Computed values

Au2Fe2La3 (C2/m, no. 12) by PET-OMat-S (machine-learned potential) => E_form -0.40 eV per atom